First-principles data

[DFT-PBEsol] Nb₇Ta₅ in Cmmm, no. 65, neutral antisite Nb on the Ta sublattice (Nb_Ta) (site 2 of 3), 24-atom cell, Nb-rich: ΔEf = 0.0 eV